Computed values

r2SCAN+D4 predicts that orthorhombic SrHgO2 (strontium mercury oxide) in Pnma has a directional harmonic mean hole mass ⟨1/mh*⟩⁻¹ of 0.699 m_0. PBEsol gives TiSiC2 in P63mc (+3% biaxial strain in the (0001) plane, other dimensions held) a directional harmonic mean hole mass ⟨1/mh*⟩⁻¹ of 0.910 m_0, a strain energy Es of 26.72 meV atom⁻¹ and an average in-plane normal stress (+ tensile, − compressive) of 12.37 GPa. PBE predicts that orthorhombic GeTi2O6 in C222 (lattice parameters set to GeHf2O6 values) (remark: doubtful) has a directional harmonic mean hole mass ⟨1/mh*⟩⁻¹ of 2.585 m_0. r2SCAN+rVV10 predicts that α-GeSe in Pnma has a directional harmonic mean hole mass ⟨1/mh*⟩⁻¹ of 1.147 m_0. PBEsol predicts that cubic BaSrHf2O6 (barium strontium hafnium oxide) in Fm-3m (remark: doubtful) has a directional harmonic mean hole mass ⟨1/mh*⟩⁻¹ of 1.214 m_0. RPBE predicts that orthorhombic BaSrTi2O6 (barium strontium titanium oxide) in Amm2 has a directional harmonic mean hole mass ⟨1/mh*⟩⁻¹ of 1.436 m_0. PBEsol predicts that monoclinic LuInTa2O8 (lutetium indium tantalum oxide) in P2 (+3% (001) biaxial strain) (remark: doubtful) has a directional harmonic mean hole mass ⟨1/mh*⟩⁻¹ of 1.688 m_0. PBE predicts that tetragonal HgSc2S4 (mercury scandium sulfide) in P-42m has a directional harmonic mean hole mass ⟨1/mh*⟩⁻¹ of 1.531 m_0, an isotropic shear modulus μ (Hill approximation) of 10.32 GPa, an isotropic Young's modulus in the Voigt–Reuss–Hill (VRH) scheme of 27.44 GPa, an elastic stiffness coefficient c11 of 37.92 GPa and an elastic stiffness coefficient c12 of 26.64 GPa. PBE predicts that rhombohedral GaTaC2 (gallium tantalum carbide) in R3m has a directional harmonic mean hole mass ⟨1/mh*⟩⁻¹ of 1.575 m_0, an isotropic shear modulus μ (Hill approximation) of 65.23 GPa, an isotropic Young's modulus in the Voigt–Reuss–Hill (VRH) scheme of 172.2 GPa, an elastic stiffness coefficient c11 of 287.0 GPa and an elastic stiffness coefficient c12 of 120.0 GPa. LDA predicts that Rb2VNbO6 in Fm-3m has a directional harmonic mean hole mass ⟨1/mh*⟩⁻¹ of 1.356 m_0. optB86b-vdW gives trigonal ordered Al0.5Ga0.5N in P3m1 (ε = -1.5% along [1-100], all other strain components zero) a directional harmonic mean hole mass ⟨1/mh*⟩⁻¹ of 0.604 m_0, a strain energy Es of 2.893 meV atom⁻¹ and a uniaxial tensile stress (negative in compression) of -5.471 GPa. revPBE gives Li2VNbO6 in R3 a directional harmonic mean hole mass ⟨1/mh*⟩⁻¹ of 2.857 m_0. PBEsol gives LiCuIn2Te4 in I-4 (+3% biaxial strain in the (001) plane, other dimensions held) a directional harmonic mean hole mass ⟨1/mh*⟩⁻¹ of 0.179 m_0, a strain energy Es of 12.69 meV atom⁻¹ and an average in-plane normal stress (+ tensile, − compressive) of 2.056 GPa. PBEsol predicts that GaFe3O6 in R3 (remark: doubtful) has a directional harmonic mean hole mass ⟨1/mh*⟩⁻¹ of 1.772 m_0. PBE predicts that zinc-blende AlAs in F-43m has a directional harmonic mean hole mass ⟨1/mh*⟩⁻¹ of 0.225 m_0. r2SCAN predicts that orthorhombic CrO3 (chromium oxide) in Ama2 (ε = +3% along [100], all other strain components zero) (remark: doubtful) has a directional harmonic mean hole mass ⟨1/mh*⟩⁻¹ of 2.215 m_0.